Calculated properties

Within DFT (PBEsol), a cluster of 6 In atoms on the bare GaAs(110) surface (putative global minimum, unreacted with the surface) (remark: the same calculation in r2SCAN+rVV10 missed its lab check; a larger cell may hold a lower, longer shape; the program warned about an electronic state; the flat form isn't level) is found to have a ΔE for detaching one adatom to infinite separation on the surface of 0.67 eV.
Within r²SCAN+rVV10, a 5-atom Fe cluster on the bare, p(2×2)-reconstructed Si(100) surface with buckled dimers (putative global minimum, unreacted with the surface) (remark: this method missed its lab check; an atom lies within the surface; may include a change of the surface itself; includes the cost of raising sunken adatoms to the surface; includes a change of depth between the clusters; the intact adatom is only metastable; rests on an intact structure that is metastable against reacting with the surface; the flat form isn't level) is found to have a ΔE for detaching one adatom to infinite separation on the surface of 0.70 eV.